Calculated properties

compound; case; functional; remark; log₁₀ of the upper-bound high-pressure-limit rate coefficient in s⁻¹ at 200 °C; log₁₀ of the upper-bound high-pressure-limit rate coefficient in s⁻¹ at 300 °C; log₁₀ of the upper-bound high-pressure-limit rate coefficient in s⁻¹ at 400 °C
gas-phase reaction RuF3 → RuF2 + F; -; a collision-limit estimate on ωB97M(2)//PBE0-D3(BJ); "not checked against measurements; spin-orbit coupling is treated only roughly"; -19.2; -13.1; -8.9
gas-phase reaction GeBr2 → GeBr + Br; -; a collision-limit estimate on PBE0-D3(BJ); not checked against measurements; -21.2; -14.7; -10.2
gas-phase reaction TaF4(NEt2) → TaF4 + NEt2; -; a collision-limit estimate on PBE0-D3(BJ); not checked against measurements; -18.2; -11.6; -6.9
gas-phase reaction Ge(NH2)(NMe2)3 → Ge(NH2)(NMe2)2 + NMe2; -; a collision-limit estimate on PBE0-D3(BJ); not checked against measurements; -10.9; -5.4; -1.5
gas-phase reaction ZnMeCl → ZnMe + Cl; -; a collision-limit estimate on ωB97M(2)//PBE0-D3(BJ); not checked against measurements; -33.8; -25.0; -18.8
gas-phase reaction AlMe(OH)2 → AlMe(OH) + OH; -; a collision-limit estimate on r2SCAN-D4//PBE0-D3(BJ); not checked against measurements; -39.3; -29.3; -22.3
the gas-phase reaction SeMePh → SeMe + Ph; -; a collision-limit estimate on CCSD(T)//PBE0-D3(BJ); not checked against measurements; -15.7; -9.7; -5.5
the gas-phase reaction Rh(allyl)(cod) → Rh(cod) + allyl; cod: 1,5-cyclooctadiene; a collision-limit estimate on ωB97M-V//PBE0-D3(BJ); not checked against measurements; -14.0; -8.1; -3.9
the gas-phase reaction Nb(NtBu)(NH2)3 → Nb(NtBu)(NH2)2 + NH2; -; a collision-limit estimate on PBE0-D3(BJ); not checked against measurements; -23.6; -16.2; -11.1
the gas-phase reaction Rh(thd)(cod) → Rh(thd) + cod; cod: 1,5-cyclooctadiene, thd: 2,2,6,6-tetramethyl-3,5-heptanedionato; a collision-limit estimate on ωB97M(2)//PBE0-D3(BJ); "not checked against measurements; the functionals disagree widely; a ground state's spin is unsure"; -23.5; -15.7; -10.3
gas-phase reaction NbHF4 → NbF4 + H; -; a collision-limit estimate on CCSD(T)//PBE0-D3(BJ); not checked against measurements; -9.1; -4.6; -1.4
gas-phase reaction Hf(tBu)Cl3 → HfCl3 + tBu; -; a collision-limit estimate on CCSD(T)//PBE0-D3(BJ); not checked against measurements; -11.6; -6.2; -2.3